r2SCAN+rVV10 gives the (011) crystal face of the monoclinic P21/c polymorph of Hf0.5Zr0.5O2 (with water at a chemical potential of -1.0 eV from a free molecule's energy at 0 K, lowest termination found) (remark: not checked against measurements) a water coverage of 8.0 H2O per nm².

r2SCAN+rVV10 gives the (100) surface of rutile (P42/mnm) TiO2 (with water at a chemical potential of -1.0 eV from a free molecule's energy at 0 K, lowest termination found) (remark: not checked against measurements) a water coverage of 5.5 H2O per nm².

r2SCAN+rVV10 predicts that the (010) surface of antipolar orthorhombic (Pbca) ZrO2 (long axis a, with water at a chemical potential of -1.0 eV from a free molecule's energy at 0 K, lowest termination found) (remark: not checked against measurements) has a water coverage of 3.9 H2O per nm².

r2SCAN+rVV10 gives the (112) surface of tetragonal (P42/nmc) HfO2 (indexed on the primitive cell, with water at a chemical potential of -1.0 eV from a free molecule's energy at 0 K, lowest termination found) (remark: not checked against measurements) a water coverage of 8.2 H2O per nm².

r2SCAN+rVV10 predicts that the (10-10) surface of wurtzite (P63mc) AlN (with water at a chemical potential of -1.0 eV from a free molecule's energy at 0 K, lowest termination found) (remark: not checked against measurements) has a water coverage of 13.0 H2O per nm².